Computed values

r²SCAN+rVV10 gives TiCl4 adsorbed on zinc-blende ZnS(110), with one H2S for each top Zn, a third of them split into SH and H (associative (non-dissociative) adsorption at 0.82 nm⁻²) a shortest bond from adsorbate Ti to surface S of 2.55 Å, a d_min(H···Cl) for S-H···Cl hydrogen bonds donated by the surface of 2.43 Å and a largest change in titanium-chlorine bond length on adsorption of 0.094 Å.